First-principles data

Formula	Case	Functional	Remark	Result
β-Si$_{3}$N$_{4}$(0001) at a coverage of 6.0 F nm⁻² plus 6.0 NH nm⁻²	ligand transfer F* + AlCl2(CH3) → Cl* + AlFCl(CH3), which hands Cl to a top Si atom (originally bonded to 3 N and 1 F), periodic surface cell, 1.50 nm² in area	transition-state theory on RPBE//r2SCAN+rVV10	r2SCAN+rVV10 missed its lab check on barriers; a higher saddle may lie on the way; a lower path may exist	base-10 logarithm of the forward rate per unoccupied site in s⁻¹, from the gas at 1 Torr, 150 °C -19.8; base-10 logarithm of the forward rate per unoccupied site in s⁻¹, from the gas at 1 Torr, 250 °C -16.0; base-10 logarithm of the forward rate per unoccupied site in s⁻¹, from the gas at 1 Torr, 350 °C -13.4
α-cristobalite SiO2(101) with 4.9 F per nm²	ligand transfer F* + SiF2Cl2 → Cl* + SiF3Cl, which hands Cl to a top Si atom (originally bonded to 3 O and 1 F), 1.63 nm² cell	transition-state theory on HSE06-D3(BJ)//r2SCAN+rVV10	r2SCAN+rVV10 missed its lab check on barriers	base-10 logarithm of the forward rate per unoccupied site in s⁻¹, from the gas at 1 Torr, 150 °C -19.9; base-10 logarithm of the forward rate per unoccupied site in s⁻¹, from the gas at 1 Torr, 250 °C -16.1; base-10 logarithm of the forward rate per unoccupied site in s⁻¹, from the gas at 1 Torr, 350 °C -13.4; log10 of the rate coefficient in s⁻¹ for crossing the activation barrier from the adsorbed state, 150 °C -12.6; log10 of the rate coefficient in s⁻¹ for crossing the activation barrier from the adsorbed state, 250 °C -8.1; log10 of the rate coefficient in s⁻¹ for crossing the activation barrier from the adsorbed state, 350 °C -4.9
hydroxylated m-ZrO$_{2}$(-111) with 4.5 bridging OH per nm²	reaction O-Zr(OMe)3* + H2O → O-Zr(OH)(OMe)2* + MeOH (co-reactant's ligand exchange; following O-H* + Zr(OMe)4 → O-Zr(OMe)3* + MeOH; the grafted Zr is bonded to two O of the surface), simulation box cross-sectional area: 1.33 nm2	transition-state theory on HSE06-D3(BJ)//r2SCAN+rVV10	r2SCAN+rVV10 missed its lab check on barriers; a higher saddle may lie on the way; the barrier may be largely the molecule's release from another site; the products lie above the transition state	log10 of the gas-surface reaction rate per available site (s⁻¹) at a reactant partial pressure of 1 Torr and 300 °C 3.3; log10 of the gas-surface reaction rate per available site (s⁻¹) at a reactant partial pressure of 1 Torr and 400 °C 3.1; log10(k$_{f}$/s⁻¹) at 100 °C starting from the adsorbed pre-reaction complex 1.2; log10(k$_{f}$/s⁻¹) at 200 °C starting from the adsorbed pre-reaction complex 3.6; log10(k$_{f}$/s⁻¹) at 300 °C starting from the adsorbed pre-reaction complex 5.2; log10(k$_{f}$/s⁻¹) at 400 °C starting from the adsorbed pre-reaction complex 6.3
Si$_{0.5}$Ge$_{0.5}$(100)-2×1 with one H saturating the dangling bond of each dimer atom	etch step (*GeH)(*Si)2Si(OH) + H2O(g) → (*GeH)(*Si)Si(OH)2 + *SiH (H2O breaking the Si-Si back bond), target Si bound before the step to O at 1.66 Å, Ge at 2.47 Å and two Si neighbours at 2.35 and 2.36 Å, 2.36 Å bond severed, in-plane cell area 1.22 nm²	transition-state theory on RPBE//r2SCAN+rVV10	r2SCAN+rVV10 missed its lab check on barriers; one random arrangement of the alloy	log10 of the forward rate per vacant site (s⁻¹) from the gas at a reactant partial pressure of 1 Torr and 25 °C -24.1; log10 of the forward rate per vacant site (s⁻¹) from the gas at a reactant partial pressure of 1 Torr and 250 °C -13.0; log10 of the forward rate per vacant site (s⁻¹) from the gas at a reactant partial pressure of 1 Torr and 600 °C -7.0